Simulation summary

crystal & symmetry & method & calculated band-gap energy [eV] & lab value \\
\hline
wurtzite GaAs & P63mc & GW (G0W0 from PBE) & 0.57 & GaAs (phase not stated): band gap = 1.4 eV (direct, absorption edge) \\